Simulation summary

Hf3Nb5Ru4 [I4/mmm], +1% uniaxial strain along [001] by r2SCAN -> volume per atom 17.3 Å³ per atom
orthorhombic ordered Ba0.75Sr0.25PtNi [Pmm2] by PBEsol -> longitudinal acoustic velocity (polycrystalline average) 3.735 km s⁻¹, speed of sound (shear waves, polycrystal) 1.855 km s⁻¹, Debye temperature from elastic constants 233.9 K